formula  case  theory  remark  result
wurtzite GaN with 4.17% Fe on the cation sublattice  0 GPa, Ga46Fe2N48 quasirandom supercell, single configuration  LDA  not checked against measurements  lattice parameter a 3.153 Å; unit-cell edge c 5.141 Å
polar Pca2₁ phase of Hf0.25Zr0.75O2 with 6.25 cat.% Al and compensating vacancies on 1.56% of O sites  0 GPa, Zr23Hf7Al2O63 quasirandom supercell, single configuration  r²SCAN+rVV10  not checked against measurements  lattice parameter a 5.249 Å; b-axis length 5.032 Å; unit-cell edge c 5.062 Å
layered hexagonal (held flat) AlN with Mg on 8.33% of the cation sites and Zr on 8.33% of the cation sites  clamped to the wurtzite phase's (0001) plane at -1% biaxial strain, one quasi-random Al40Mg4Zr4N48 cell  LDA  not checked against measurements  lattice parameter a 3.126 Å; unit-cell edge c 4.484 Å
rock salt ZnO with Ga on 4.17% of the cation sites and compensating vacancies on 2.08% of the cation sites  stress-free, one quasi-random Zn45Ga2O48 cell  r2SCAN  -  lattice parameter a 4.262 Å